First-principles data

Compound  System  Functional  Remark  Result
wz-CdSe (P6_3mc) with 1.39% Br substitution on the Se sublattice, 2.4×10²⁰ cm⁻³  ordered doping with neutral centers, lattice parameters constrained to undoped r2SCAN+rVV10 values, excluding spin-orbit coupling  LAK on r2SCAN geometries  the same calculation in HSE06 missed its lab check  theoretical band-gap change ΔE_g for jellium electron doping of the pure host to the same carrier concentration -0.001 eV; absorption-edge upshift ΔE (undoped host + jellium, same electron concentration n) 0.828 eV; electron effective mass from the plasma frequency (undoped host in jellium, same n) 0.269 m_0; unscreened plasma frequency of the undoped host with the same number of electrons in a jellium background 1.12 eV
Te-substituted GaAlAs2 (P-4m2, 1.56% of As atoms replaced, dopant density 3.4×10²⁰ cm⁻³)  ordered alloy phase, periodic dopants in the neutral charge state, undoped r2SCAN lattice vectors, spin-orbit effects omitted  LAK on r2SCAN geometries  the same calculation in HSE06 missed its lab check  theoretical band-gap change ΔE_g for jellium electron doping of the pure host to the same carrier concentration -0.002 eV
C-doped GaSb (F-43m, 5.5×10²⁰ cm⁻³, 3.12% of Sb sites substituted)  ordered doping with neutral centers, lattice parameters constrained to undoped r2SCAN+rVV10 values, excluding spin-orbit coupling  DFT-r2SCAN  the same calculation in HSE06 missed its lab check  theoretical ΔE_g (undoped host, same hole density, jellium background) 0.001 eV; optical bandgap increase of the undoped host with as many holes in a homogeneous neutralizing background 0.487 eV; hole optical mass in the jellium-doped pure host at equal carrier density 0.321 m_0; unscreened plasma energy E_p of the host crystal with the same hole density compensated by jellium instead of dopant ions 1.54 eV
Zn-doped SiGe (F-43m, 3.7×10²⁰ cm⁻³, 1.56% of Ge sites substituted)  ordered alloy phase, periodic dopants in the neutral charge state, undoped r2SCAN lattice vectors, spin-orbit effects omitted  DFT-r2SCAN  the same calculation in HSE06 missed its lab check  theoretical ΔE_g (undoped host, same hole density, jellium background) 0.016 eV; hole optical mass in the jellium-doped pure host at equal carrier density 0.318 m_0; unscreened plasma energy E_p of the host crystal with the same hole density compensated by jellium instead of dopant ions 1.78 eV
Hf-substituted R3m InGaZnO4 (In-site fraction 4%, dopant density 4.9×10²⁰ cm⁻³)  Ga and Zn in separate layers, periodic neutral dopants, undoped r2SCAN lattice, site symmetry 3m, no SOC  TASK on r2SCAN geometries  the same calculation in HSE06 missed its lab check; another form is close in energy, and other methods may prefer it  theoretical band-gap change ΔE_g for jellium electron doping of the pure host to the same carrier concentration -0.011 eV; absorption-edge upshift ΔE (undoped host + jellium, same electron concentration n) 0.714 eV; electron effective mass from the plasma frequency (undoped host in jellium, same n) 0.367 m_0; unscreened plasma frequency of the undoped host with the same number of electrons in a jellium background 1.36 eV
Mg-doped GaP (F-43m, 6.25% of Ga sites substituted, 1.5×10²¹ cm⁻³)  neutral dopants on a regular lattice, r2SCAN cell of the dopant-free crystal, SOC off  TASK on r2SCAN geometries  the same calculation in HSE06 missed its lab check  theoretical ΔE_g (undoped host, same hole density, jellium background) 0.047 eV; hole optical mass in the jellium-doped pure host at equal carrier density 0.465 m_0; unscreened plasma energy E_p of the host crystal with the same hole density compensated by jellium instead of dopant ions 2.14 eV
rhombohedral InGaZnO4 (R3m) with P substituting for 11.1% of the Ga (1.4×10²¹ dopants per cm³)  gallium and zinc occupying different crystal layers, neutral dopant superlattice, r2SCAN cell parameters of the undoped host, site symmetry m (C_s), SOC excluded  DFT-r2SCAN  the same calculation in HSE06 missed its lab check; another form is close in energy, and other methods may prefer it  theoretical band-gap change ΔE_g for jellium electron doping of the pure host to the same carrier concentration -0.001 eV; absorption-edge upshift ΔE (undoped host + jellium, same electron concentration n) 1.893 eV; electron effective mass from the plasma frequency (undoped host in jellium, same n) 0.633 m_0; unscreened plasma frequency of the undoped host with the same number of electrons in a jellium background 2.44 eV
Br-doped ZnTe (F-43m, 5.6×10²⁰ cm⁻³, 3.12% of Te sites substituted)  ordered doping with neutral centers, lattice parameters constrained to undoped r2SCAN+rVV10 values, excluding spin-orbit coupling  LAK on r2SCAN geometries  the same calculation in HSE06 missed its lab check  theoretical band-gap change ΔE_g for jellium electron doping of the pure host to the same carrier concentration -0.006 eV